Calculated properties

We ran DFT-HSE06 on a (100)-oriented surface of FeIn₃Ti₂O₁₀ (iron indium titanium oxide) (P2₁, #4) (O termination above O and 2 O, from the bulk band edges) and found that its electron affinity χ is 3.79 eV.